Computed values

Formula, Space group, System, Theory, Remark, Result
TaNbAsP, Imm2, "(100) face, 8.4 Å film", PET-MAD-S 1.6 (machine-learned potential), -, surface energy 2.54 J/m2
MnO, R-3m, "neutral O interstitial, under +4.5% of biaxial strain in the (0001) plane, 32-atom cell", PBE, -, largest shift of a host atom 0.725 Å
ferrous selenide (FeSe), P6_3/mmc, "(10-10) face, 12.9 Å film", PBEsol, -, mean distance to the nearest neighbour 2.449 Å; distance between the film's outermost nuclei 11.88 Å; shortest distance between two atoms 2.400 Å
In4Ga3As7, P1, -, HSE06, -, theoretical widest gap near the Fermi level 0.736 eV; theoretical gap between filled and empty levels 0.736 eV
InAlN2, P3m1, "(11-20) face, 8.3 Å film", HSE06@PBE, -, electron affinity 4.18 eV
AuCuSn2, P-3m1, "(11-20) face, 4.2 Å film", PBEsol+D3, -, work function 4.41 eV
Pb4SO3, -, sheet, SCAN, -, ionization potential 4.36 eV
Ti6Ir7Al16, Fm-3m, -, optB86b-vdW, doubtful: it includes the strain energy of another functional's geometry, formation energy -0.76 eV/atom